{"formula": "VMgO3", "sg": "C2/m, no. 12", "xc": "DFT-r2SCAN", "net magnetization [Bohr magnetons per atom]": 0.0}
{"formula": "SnHgTl2Te4", "sg": "I-42m, no. 121", "xc": "DFT-PBE", "net magnetization [Bohr magnetons per atom]": 0.0}
{"formula": "L12 Rh3Zr", "sg": "Pm-3m, no. 221", "xc": "DFT-r2SCAN", "net magnetization [Bohr magnetons per atom]": 0.0}
{"formula": "MnSrP", "sg": "P4/nmm, no. 129", "xc": "r2SCAN+rVV10", "net magnetization [Bohr magnetons per atom]": 0.0}
{"formula": "KFeO(SeO3)", "sg": "P1", "xc": "DFT-PBE", "net magnetization [Bohr magnetons per atom]": 0.0}
{"formula": "TlLuS2", "sg": "P-3m1", "xc": "DFT-r2SCAN", "net magnetization [Bohr magnetons per atom]": 0.0}
{"formula": "Ca2TlAsTe4", "sg": "Cm, no. 8", "xc": "DFT-r2SCAN", "net magnetization [Bohr magnetons per atom]": 0.0}
{"formula": "MnAsO4", "sg": "C2/c, no. 15", "xc": "r2SCAN+U+rVV10", "net magnetization [Bohr magnetons per atom]": 0.7}
{"formula": "Cr4Ti3As7", "sg": "R-3m, no. 166", "xc": "DFT-r2SCAN", "remark": "the magnetic order is undecided", "net magnetization [Bohr magnetons per atom]": 0.0}
{"formula": "NaFe2O4", "sg": "P-1", "xc": "DFT-r2SCAN", "net magnetization [Bohr magnetons per atom]": 0.1}
{"formula": "La2TlGe2", "sg": "P4/mbm", "xc": "DFT-PBE", "net magnetization [Bohr magnetons per atom]": 0.0}
{"formula": "AuCsBr2", "sg": "C2/c, no. 15", "xc": "r2SCAN+rVV10", "net magnetization [Bohr magnetons per atom]": 0.0}
{"formula": "Ag2LiK3As2", "sg": "C2/m, no. 12", "xc": "DFT-HSE06", "net magnetization [Bohr magnetons per atom]": 0.0}
{"formula": "Ni5CoFeMn", "sg": "Pmmm, no. 47", "xc": "DFT-r2SCAN", "net magnetization [Bohr magnetons per atom]": 1.4}
{"formula": "PtRbCs", "sg": "Pnma, no. 62", "xc": "DFT-PBE", "net magnetization [Bohr magnetons per atom]": 0.0}
{"formula": "Hf3MnN4", "sg": "Pm-3m, no. 221", "xc": "DFT-r2SCAN", "net magnetization [Bohr magnetons per atom]": 0.0}
{"formula": "Ta2AgF12", "sg": "P-1, no. 2", "xc": "r2SCAN+rVV10", "remark": "the magnetic order is undecided", "net magnetization [Bohr magnetons per atom]": 0.1}
{"formula": "PdMgBa", "sg": "Pnma, no. 62", "xc": "DFT-PBE", "net magnetization [Bohr magnetons per atom]": 0.0}
{"formula": "GdLa3O6", "sg": "P-3m1, no. 164", "xc": "DFT-r2SCAN", "net magnetization [Bohr magnetons per atom]": 0.0}
{"formula": "IrLa2Si", "sg": "Amm2, no. 38", "xc": "DFT-r2SCAN", "net magnetization [Bohr magnetons per atom]": 0.0}
{"formula": "Sr2TiSiO6", "sg": "Fm-3m", "xc": "DFT-HSE06", "net magnetization [Bohr magnetons per atom]": 0.0}
{"formula": "CoCsO2", "sg": "C2, no. 5", "xc": "r2SCAN+U", "net magnetization [Bohr magnetons per atom]": 0.0}
{"formula": "CaMn2Cu3P3", "sg": "Amm2", "xc": "DFT-r2SCAN", "net magnetization [Bohr magnetons per atom]": 0.0}
{"formula": "ScLaBaO4", "sg": "P21, no. 4", "xc": "DFT-r2SCAN", "net magnetization [Bohr magnetons per atom]": 0.0}